* SrCaPd2O6 in Amm2: LDA ΔEf -1.81 eV per atom
* Mn8Co4Si3Ge in P-43m: r2SCAN (remark: doubtful) ΔEf -0.29 eV per atom
* Nb2MnPd in P4/mmm: LDA (remark: doubtful: it includes the strain energy of another functional's geometry) ΔEf -0.15 eV per atom
* Sc5Zn4Al in P4/mmm: r2SCAN ΔEf -0.44 eV per atom